the bcc Mo(110)/Mo(110) interface with 12.5 × 10¹⁴ B atoms/cm² between the two sides (listed in order from bottom to top, close-packed rows aligned in plane) was studied in r2SCAN (remark: an idealized interface), where its boron net Bader charge per unit area equals -10.5 e/nm².
the Si-terminated fluorite CoSi2(111)/B/Si-terminated fluorite CoSi2(111) junction with 8.2 B atoms/nm² (order bottom → top, close-packed rows parallel, leads in twin relation) was studied in r2SCAN (remark: an idealized interface), where its boron net Bader charge per unit area equals -1.0 e/nm².